First-principles data

| Formula | Symmetry | System | Method | Remark | Result | experiment |
|---|---|---|---|---|---|---|
| MgWPd₆ | P4/mmm | - | LAK | - | DOS within ~0.2 eV of E_F 0.330 states/eV per atom | - |
| Sr8RuIr3 | Pm-3m | +2% uniaxial strain along [111] | rVV10 | - | mean atomic volume 32.2 Å3/atom | - |
| Zr4CN3 | Pmmm | - | PET-OMat-S (machine-learned potential) | - | isotropic shear modulus μ (Hill approximation) 143.8 GPa; VRH Young's modulus 357.8 GPa; Voigt-Reuss-Hill Poisson ratio ν_VRH 0.244; aggregate compressional wave velocity V_P 7.773 km s⁻¹; transverse wave speed c_T in a polycrystalline solid 4.524 km s⁻¹; Debye temperature derived from elastic moduli 646.0 K | - |
| Cs₂Pb₂I₂Cl₃Br | Amm2 | - | DFT-LDA | without LO-TO splitting | top zone-centre optical mode 226 1/cm | - |
| Ni₂WCu | P4/mmm | - | DFT (PBEsol) | - | calculated energy gap 0.00 eV | - |
| AgCd₂GaSe₄ | I-42m | - | DFT (PBEsol) | - | mean atomic volume 26.2 Å3/atom | - |
| RbKTl2Ag4Te4 | C2/m | - | SevenNet-l3i5 (machine-learned potential) | - | lowest zone-center optical phonon frequency (negative if imaginary) 18.79 1/cm | - |
| Ta2Nb3 | Fmmm | - | MACE-MPA-0 (machine-learned potential) | - | mean atomic volume 18.3 Å3/atom | - |
| TiAuAl | Immm | - | PET-OMAD-S (machine-learned potential) | - | lowest zone-center optical phonon frequency (negative if imaginary) 66.81 1/cm | - |
| Zr6C3N2 | C2/m | - | DFT (PBEsol) | - | lowest zone-center optical phonon frequency (negative if imaginary) 185.3 1/cm; λ 0.323; electron mean free path at room temperature 8.813 nm | - |
| Na₂LiTaS₄ | P-42m | -1% [100] uniaxial strain | HSE06 hybrid DFT | without LO-TO splitting | top zone-centre optical mode 444 1/cm | - |
| K₂SeO₃ | P-3m1 | - | r2SCAN meta-GGA | - | D_calc 2.975 g cm⁻³; nearest-neighbor distance averaged over all atoms 2.080 Å; cell length a 6.146 Å; unit-cell edge length c 7.000 Å; mean nearest-neighbour (NN) distance of selenium for a coordination number of 3 1.692 Å | K2SeO3 (phase not stated): density 2.851 g/cm³ |
| CsPbO₆I | P312 | - | SevenNet-0 (machine-learned potential) | without LO-TO splitting | top zone-centre optical mode 616 1/cm | - |
| SrCaAuSb | F-43m | -0.75% uniaxial strain along [100] | evGW0@r²SCAN | - | calculated smallest direct gap 0.835 eV | - |
| BeCd₄Se₃Te₂ | Imm2 | - | PET-OMat-S (machine-learned potential) | - | mean atomic volume 29.5 Å3/atom | - |
| TiMo₃N₄ | P-6m2 | - | DFT (PBEsol) | - | lowest zone-center optical phonon frequency (negative if imaginary) 131.7 1/cm; e-ph resistivity at room temperature (I ∥ ab) 26.52 μΩ cm; phonon-induced electrical resistivity in the c direction at room temperature 123.3 μΩ cm; λ 0.696; electron mean free path at room temperature 2.869 nm | - |